When half-Heusler GeIrTa is calculated with PET-MAD-S 1.6 (machine-learned potential), the volume per atom is 18 Å³/atom.
We ran WC on tetragonal AuCu4Mg4 (I4/mmm) (remark: doubtful: it includes the strain energy of another functional's geometry) and found that its formation energy per atom is -0.1 eV/atom.
When La4Zn4SiGe3 (Imm2) is calculated with DFT (PBEsol), the bulk modulus K is 81 GPa.
We ran r2SCAN+D4 on a (100)-oriented surface of orthorhombic In2STe2 (Imm2) (film 4.4 angstroms in thickness) and found that its specific surface energy is 0.4 J m⁻².
We ran r2SCAN+rVV10+SOC on a neutral Ba vacancy in BaCu2InS4 (I-42m) (32-atom cell, from the pure elements) (remark: doubtful: it includes the strain energy of another functional's geometry) and found that its defect formation enthalpy ΔHf is 7.0 eV.
When Ca2GeP2 (Cmc21) is calculated with MACE-MPA-0 (machine-learned potential) (remark: without LO-TO splitting), the ω_max(Γ) is 279 cm^-1.
We ran SCAN on Ir on the S site (Ir_S) in rhombohedral GaS (R-3m) (substituted fraction x = 1/14) (remark: doubtful: it includes the strain energy of another functional's geometry) and found that its substitution energy is 4.0 eV.
When a neutral N vacancy (V_N) (site 1 of 3) in monoclinic Hf5N5Zr (C2/m) (simulation box of 33 atoms) is calculated with hybrid DFT (HSE06), the D(E) averaged from about 0.4 eV below to about 0.4 eV above EF is 0.319 states/eV per atom.
When the (110) surface of Ba5Ga (P4/mmm) (11.7 Å film) is calculated with hybrid DFT (HSE06) (remark: doubtful: it includes the strain energy of another functional's geometry), the specific surface energy is 0.3 J m⁻².
We ran PET-MAD-S 1.6 (machine-learned potential) on B substituting for C (site 1 of 4) in SnSi7C8 (C2) (1 in 24) and found that its substitution energy is 1.8 eV.
When C on the N site (C_N) (site 1 of 2) in orthorhombic CaN2Si (Pna21) (substituted fraction x = 1/16) is calculated with DFT (PBEsol), the substitution energy is 4.3 eV.
When Ru on the Ti site (Ru_Ti) in L12 Rh3Ti (substituted fraction x = 1/8) is calculated with DFT (r2SCAN), the substitution energy is 2.6 eV.
When a (100)-oriented surface of tetragonal SbZr2 (I4/mmm) (film 10.2 angstroms in thickness) is calculated with hybrid DFT (HSE06), the work function φ is 3.5 eV.
When Zr on the Y site (Zr_Y) in trigonal Sc2Y (P-3m1) (substituted fraction x = 1/9) is calculated with WC, the D(E) averaged from about 0.4 eV below to about 0.4 eV above EF is 1.752 states/eV per atom.
We ran evGW@r2SCAN on a neutral Se vacancy (next to 1 Cd, 1 Mg and 2 Zn) in MgCdZnSe3 (Cm) (36-atom cell) and found that its calculated largest gap near EF is 3.051 eV and its calculated electronic gap between occupied and empty levels is 3.051 eV.
When a neutral Pt vacancy (V_Pt) (site 3 of 4) in tetragonal GaHf2Pt9 (P4/mmm) (simulation box of 24 atoms) is calculated with optB88-vdW, the D(E) averaged from about 0.4 eV below to about 0.4 eV above EF is 0.405 states/eV per atom.
We ran PET-OMAD-S (machine-learned potential) on orthorhombic B2VW (Amm2) and found that its volume per atom is 10 Å³/atom.
We ran HSE06+D3 on a sheet of monoclinic AlNaP2Se6 (C2) (2-layer) and found that its energy of cleavage is 0.2 J m⁻².
We ran WC on the (11-20) surface of MgHg3SeTe3 (R3m) (4.5 Å film) (remark: doubtful: it includes the strain energy of another functional's geometry) and found that its specific surface energy is 0.2 J m⁻².
We ran DFT (PBEsol) on Hf on the Ti site (Hf_Ti) in rhombohedral C5NbTa2Ti2 (R-3m) (substituted fraction x = 1/8) and found that its D(E) averaged from about 0.4 eV below to about 0.4 eV above EF is 0.294 states/eV per atom.
We ran DFT-LDA on rhombohedral AlPSZn (R3m) (remark: doubtful: it includes the strain energy of another functional's geometry) and found that its formation energy per atom is -0.7 eV/atom.
We ran hybrid DFT (HSE06) on the (10-10) surface of CrFe3Sb4 (P-3m1) (10.2 Å film) and found that its magnetic moment is 1.4 Bohr magnetons per atom.
We ran vdW-DF2 on Zn on the Al site (Zn_Al) (next to 12 Ag) in triclinic Ag7Al3 (P-1) (substituted fraction x = 1/9) (remark: doubtful: it includes the strain energy of another functional's geometry) and found that its substitution energy is 0.1 eV.
When W on the vanadium site (W_V) in t-LaO4V (with 25% tungsten) is calculated with DFT (r2SCAN), the total spin magnetic moment of the cell is 0.926 μ_B and the maximum spin magnetic moment on a single atom is 0.202 μ_B.
When La3Mn2N5 (Immm) is calculated with hybrid DFT (HSE06) (remark: not the ground state), the D(E) averaged from about 0.2 eV below to about 0.2 eV above EF is 0.207 states/eV per atom, the spin polarisation of the electronic states near the Fermi level is -82.53 % and the maximum spin magnetic moment on a single atom is 3.116 μ_B.
When a neutral In vacancy (V_In) in hexagonal GeHf4InN2 (P-6m2) (simulation box of 32 atoms) is calculated with DFT-LDA, the D(E) averaged from about 0.4 eV below to about 0.4 eV above EF is 0.435 states/eV per atom.
We ran HLE17 on neutral interstitial C (C_i) in cubic AuCu4Gd (F-43m) (simulation box of 24 atoms) and found that its D(E) averaged from about 0.4 eV below to about 0.4 eV above EF is 1.073 states/eV per atom, its spin polarisation of the electronic states near the Fermi level is -66.61 %, its total spin magnetic moment of the cell is 28.41 μ_B and its maximum spin magnetic moment on a single atom is 6.591 μ_B.
We ran hybrid DFT (HSE06) on hexagonal CaHf3N4 (P63/mmc) and found that its D(E) averaged from about 0.4 eV below to about 0.4 eV above EF is 0.204 states/eV per atom.
We ran HSE06+D3(BJ) on Se substituting for Te (site 1 of 6) in In3SbTe6 (P21/m) (1 in 24) and found that its substitution energy is -0.4 eV.
When a (11-20)-oriented surface of hexagonal InPd2Ti (P63/mmc) (film 8.7 angstroms in thickness) is calculated with r2SCAN+SOC, the work function φ is 4.2 eV.
We ran hybrid DFT (HSE06) on tetragonal Al4NiPt3 (P4/mmm) and found that its D(E) averaged from about 0.4 eV below to about 0.4 eV above EF is 0.306 states/eV per atom.
We ran r2SCAN+rVV10 on a sheet of trigonal I2La2Pb (P-3m1) (2-layer) and found that its CBM depth below vacuum is 4.1 eV.